DFT results

| compound | system | functional | remark | result |
|---|---|---|---|---|
| substitutional S impurity at a lattice site 2.2 Å beneath the (110) surface of Ta | - | BEEF-vdW on rescaled rev-vdW-DF2 geometries | the same calculation in rev-vdW-DF2 missed its lab check on pure metals | E_sub (S from H2S(g) − H2(g), Ta to Ta(s)) 0.31 eV; energy of the impurity at this site relative to the same kind of site 4.6 Å deep (negative means more stable here) -0.10 eV |
| calcium vacancy on the Ca/Si-terminated (001) face of CaSi in the CrB structure | bulk-truncated surface | r2SCAN meta-GGA | this method missed its lab check on pure metals' adatoms; its lowest form is Si vacancy plus Si on Ca's site; a lower path may exist; this ideal face wouldn't be stable in equilibrium; uses lower magnetic states in which it wasn't relaxed | migration energy Em for motion across [100] 2.35 eV; energy barrier for migration transverse to [100] from the lowest metastable minimum on the path 1.71 eV |